DFT results

formula  space group  case  theory  remark  result
Ta4FeCo  I422  (100) surface, 9.0 Å film  PBEsol  -  electronic density of states near the Fermi level (within about 0.2 eV) 1.206 states/eV per atom
Mg3Cd3S2Te4  P1  -  HSE06  -  computed maximum bandgap in the neighbourhood of the Fermi energy 1.988 eV; computed E_LUMO − E_HOMO 1.988 eV
CsNa2F3  Immm  (010) surface, 6.9 Å film  HSE06  -  computed energy gap 6.41 eV
SnGaIr₂Ba  P4/nmm, tetragonal  (100) facet, 4.4 Å film  r2SCAN  -  computed energy gap 0.00 eV
Sr2Au4ZnGe3  P-4m2  neutral Ge vacancy (5-fold site), 30-atom cell, from the pure elements  MACE-MPA-0 (machine-learned potential)  -  formation enthalpy 1.04 eV
SnPbSSe  R3̄m, rhombohedral  -  WC  -  computed E_LUMO − E_HOMO 0.181 eV
Pt₄Si  P4/nmm, tetragonal  -  OFR2  -  electronic density of states near the Fermi level (within about 0.4 eV) 0.622 states/eV per atom
Mn₈P₂Sb₅As  Cm, monoclinic  -  r2SCAN  doubtful: it relaxed to a cell whose proportions differ from the given one's by over 8%  ΔHf -0.27 eV atom⁻¹
SnPb₂Mg₂S₅  R3̄m, rhombohedral  -  r2SCAN  doubtful: it includes the strain energy of another functional's geometry  ΔHf -0.95 eV atom⁻¹
FePtPdNi  I-4m2  neutral Ni-on-Pd antisite, 32-atom cell  r2SCAN+rVV10  -  electronic density of states near the Fermi level (within about 0.4 eV) 0.734 states/eV per atom; spin polarisation of the electronic states near the Fermi level -62.19 %; M_tot per cell 39.41 Bohr magnetons; largest on-site spin moment 3.427 Bohr magnetons
CuBa₂Ge₃  Fmmm, orthorhombic  Vac_Ba⁰ defect (next to 2 Cu and 10 Ge), 24-atom cell  LDA  -  electronic density of states near the Fermi level (within about 0.4 eV) 0.440 states/eV per atom
Ta₂SnPtSe₈  P3m1, trigonal  Vac_Se⁰ defect (site 7 of 8), 36-atom cell, from the pure elements  r2SCAN+D3(BJ)  -  formation enthalpy 2.80 eV